Calculated properties

Compound & Symmetry & Case & Theory & Remark & Result \\
\hline
ZnInGaO4 & R3m & Ag on In's site, ordered model, neutral, 2 unpaired electrons, averaged over directions & HSE06 (partly with r2SCAN force constants) + T-matrix and Boltzmann transport & the same calculation in r2SCAN missed its lab check; leaves out scattering by the defect's spin or reorientation; the change in the bonds probably reaches beyond the atoms calculated; the real, disordered material conducts heat much less well & critical defect concentration for a 10% drop in κ$_{L}$ at 300 K 2.2e+20 per cm³ \\
zinc-blende GaSb & F-43m & Co on Ga's site, charge -1, 3 unpaired electrons, no free-carrier scattering & r2SCAN + T-matrix and Boltzmann transport & this method missed its lab check on dopants that give free carriers; the defect's scattering is probably a little low; leaves out scattering by the defect's spin or reorientation & critical defect concentration for a 10% drop in κ$_{L}$ at 300 K 4.3e+19 per cm³; critical defect concentration for a 50% drop in κ$_{L}$ at 300 K 6.5e+20 per cm³ \\
β-gallium(III) oxide & C2/m & Ba substitutional on Ga, Ga_tet site, q = -1, direction-averaged, no scattering from free electrons or holes & r2SCAN + T-matrix and Boltzmann transport & this method missed its lab check on dopants that give free carriers; the defect's scattering is probably a little low & critical defect concentration for a 10% drop in κ$_{L}$ at 300 K 8.6e+18 per cm³; critical defect concentration for a 50% drop in κ$_{L}$ at 300 K 1.6e+20 per cm³ \\
3C-silicon carbide & - & interstitial Co atom, q = +1, 2 unpaired spins, without phonon-carrier scattering & r2SCAN + T-matrix and Boltzmann transport & this method missed its lab check on dopants that give free carriers; the defect's scattering is probably a little low; leaves out scattering by the defect's spin or reorientation; may not be converged in the phonon mesh & critical defect concentration for a 10% drop in κ$_{L}$ at 300 K 2.3e+18 per cm³; critical defect concentration for a 50% drop in κ$_{L}$ at 300 K 5.5e+19 per cm³ \\
zinc-blende Ge$_{0.5}$Si$_{0.5}$ & F-43m & Co substitutional on Si, ordered structure, neutral charge state with 1 unpaired electron & PBEsol (partly with r2SCAN force constants) + T-matrix and Boltzmann transport & the same calculation in r2SCAN missed its lab check; leaves out scattering by the defect's spin or reorientation; rough, as its electronic state depends on the k-points; the real, disordered material conducts heat much less well & critical defect concentration for a 10% drop in κ$_{L}$ at 300 K 8.4e+17 per cm³; critical defect concentration for a 50% drop in κ$_{L}$ at 300 K 2.2e+19 per cm³ \\